Calculated properties

compound, case, method, remark, quadrupole coupling C_Q of ²H [MHz], field-gradient asymmetry η
amorphous ternary oxide containing indium and zinc in a mole ratio of 1 to 1, "H atom (of a hydroxyl; nearest O at 0.986 and 1.74 Å; its O has In at 2.16 Å (which has 6 O), In at 2.18 Å (5 O)) at interstitial H (charge -1; as a hydroxyl; nearest metals In at 2.6 Å, In at 2.6 Å, Zn at 2.7 Å, In at 2.7 Å and In at 2.9 Å)", HSE06 on r²SCAN geometries, "such values missed their lab check, which had only other elements; a learned potential made the glass; it may ionize in a larger cell; metals trap two of the electrons, and in HSE06 such forms are almost never as stable as charge +1", 0.236, 0.07